First-principles data

| crystal | symmetry | method | complexity factor of the electrons by G0W0 | electron mass by G0W0, in the lightest direction [mₑ] | electron mass by G0W0, in the heaviest direction [mₑ] | assured complexity factor of the electrons by G0W0 | assured density-of-states mass of the electrons by G0W0 [mₑ] |
|---|---|---|---|---|---|---|---|
| InSbS3 | Pnma | G0W0@r2SCAN | 1.9 | 0.20 | 1.83 | 1.9 | 0.65 |
| BeZnSi2P4 | I-4 | G0W0@r2SCAN | 3.9 | 0.36 | 0.40 | 1.5 | 0.52 |
| CaSnN2 | Pna21 | G0W0@r2SCAN | 1 | 0.24 | 0.28 | 1 | 0.25 |